Simulation summary

At the rev-vdW-DF2 level, Mo(CH2CHCH2)Cp(CO) adsorbed on Mo(321) shows a C-O bond length of the adsorbed species of 1.41 Å. At the rev-vdW-DF2 level, RhCl(CO)$_{2}$(ads) on RhAl(110) with Al/Rh termination (remark: some starts fell apart, so it may be short-lived) shows a C-O bond length of the adsorbed species of 1.18 Å and a Rh-Cl bond length of the adsorbed species of 2.58 Å.